Si(111), with one H on each top Si atom, after 5.2 exchanges per nm² of H for Cl, one impact of a neutral 50 eV Ar atom, incident along the normal, on a line that passes 1.16 Å from Cl 2.0 Å above the top and 1.16 Å from Si 0.1 Å below the top, slab at 0 K, depths below the host's highest atom, negative above it by r2SCAN molecular dynamics (remark: the slab is thin for this impact; one trajectory, not a mean) -> depth of the projectile (at 23.3 fs) -2.30 Å, depth of the projectile (at 28.7 fs) -1.75 Å, depth of the projectile (at 77.5 fs) -0.02 Å, depth of the projectile (at 195.4 fs) -1.33 Å, depth of the projectile (at 332.3 fs) -4.72 Å, depth of the projectile (at 443.6 fs) -7.97 Å
siloxane-bridged bare quartz SiO2(0001) (α phase), one impact of a neutral 50 eV Ar atom, incidence: normal, impact parameters: 1.66 Å (first-layer O) and 1.59 Å (O, 0.2 Å deep), slab temperature: 0 K, depth origin: topmost host atom, positive downward by r2SCAN molecular dynamics (remark: one trajectory, not a mean) -> depth of the projectile (at 28.4 fs) 1.00 Å, depth of the projectile (at 33.5 fs) 1.63 Å, depth of the projectile (at 44.2 fs) 2.87 Å, depth of the projectile (at 51.6 fs) 3.43 Å, depth of the projectile (at 177.1 fs) 4.46 Å, depth of the projectile (at 382.2 fs) 3.81 Å
clean Mo(110), one impact of a neutral 75 eV Ar atom, arriving at 90° to the surface plane, directed at a point 0.1 Å from the highest molybdenum atom, line of approach 0.10 Å from top Mo and 1.47 Å from Mo 2.1 Å down from the top, target at 0 K, depths beneath the host's outermost atom, negative toward the vacuum by r2SCAN molecular dynamics (remark: one trajectory, not a mean) -> depth of the projectile (at 0.7 fs) -4.17 Å, depth of the projectile (at 4.1 fs) -3.52 Å, depth of the projectile (at 7.5 fs) -2.87 Å, depth of the projectile (at 10.9 fs) -2.22 Å, depth of the projectile (at 14.5 fs) -1.58 Å, depth of the projectile (at 17.8 fs) -1.13 Å
α-Al2O3(0001) surface with 15.3 nm⁻² bridging OH groups, one impact of a neutral 25 eV Ar atom, incident at 0° to the surface normal, trajectory 1.44 Å from H (height 0.8 Å above the top) and 0.95 Å from a top-level O, 0 K slab, depth zero at the host's highest atom and increasing inward by r2SCAN molecular dynamics (remark: one trajectory, not a mean) -> depth of the projectile (at 37.4 fs) -0.25 Å, depth of the projectile (at 52.4 fs) 0.35 Å, depth of the projectile (at 128 fs) 0.21 Å, depth of the projectile (at 168.7 fs) -1.02 Å, depth of the projectile (at 197 fs) -2.23 Å, depth of the projectile (at 224.6 fs) -3.52 Å